Computed values

HSE06+D3(BJ) run on PdV2Te6 (C2/m, monoclinic), nanosheet, 1 layer finished: density of states within about 0.2 eV of the Fermi energy = 0.319 states/eV per atom, spin polarization near EF = 29.50 %, maximum local spin moment = 1.958 Bohr magnetons
optB88-vdW run on Zr6AlAs2, film, in (10-10) orientation,, about 13 Å thick (on the ordered crystal's own axes), with Hf for the outermost Zr finished: density of states within about 0.2 eV of the Fermi energy = 0.945 states/eV per atom
GGA-PBEsol run on CaRh2Al2 (P4/nmm, tetragonal) finished: density of states within about 0.2 eV of the Fermi energy = 0.369 states/eV per atom, GH = 34.87 GPa, VRH Young's modulus = 94.71 GPa, c11 = 167.4 GPa, c12 = 71.85 GPa, c13 = 92.93 GPa
r²SCAN run on MoFeRhNi (I-4m2, tetragonal), (100) face, 3.6 Å film (remark: doubtful) finished: density of states within about 0.2 eV of the Fermi energy = 1.011 states/eV per atom, spin polarization near EF = -24.73 %, maximum local spin moment = 2.943 Bohr magnetons
TM run on YMn2Ga4 (I4/mmm, tetragonal) finished: density of states within about 0.2 eV of the Fermi energy = 0.640 states/eV per atom, spin polarization near EF = -18.23 %, maximum local spin moment = 2.817 Bohr magnetons
GGA-PBEsol run on Zr5Ru (C2/m, monoclinic), (100) face, 10.2 Å film finished: density of states within about 0.2 eV of the Fermi energy = 1.354 states/eV per atom
HSE run on IrNi3 (P4/mmm), (110) surface, 11.0 Å film (remark: doubtful: the cells may be in different spin or electronic states, so their differences needn't come from the stated change) finished: density of states within about 0.2 eV of the Fermi energy = 0.299 states/eV per atom, spin polarization near EF = -6.80 %, maximum local spin moment = 1.187 Bohr magnetons
GGA-PBEsol run on HfNbPd, film, in (100) orientation,, about 8 Å thick (on the ordered crystal's own axes), with Ni for the outermost Pd finished: density of states within about 0.2 eV of the Fermi energy = 0.964 states/eV per atom
OFR2 run on CaGa3Al (I4mm, tetragonal) finished: density of states within about 0.2 eV of the Fermi energy = 0.193 states/eV per atom
GGA-PBEsol run on Ca2Pd2Cu (Immm, orthorhombic), (100) face, 4.2 Å film (remark: doubtful) finished: density of states within about 0.2 eV of the Fermi energy = 0.539 states/eV per atom
GGA-PBEsol run on CoNiCu2 (R-3m, rhombohedral), (11-20) face, 7.4 Å film finished: density of states within about 0.2 eV of the Fermi energy = 0.976 states/eV per atom, spin polarization near EF = -58.85 %, maximum local spin moment = 1.826 Bohr magnetons
HSE12s run on GdAu2Si2 (I4/mmm, tetragonal) finished: density of states within about 0.2 eV of the Fermi energy = 0.202 states/eV per atom, spin polarization near EF = -1.66 %, maximum local spin moment = 7.123 Bohr magnetons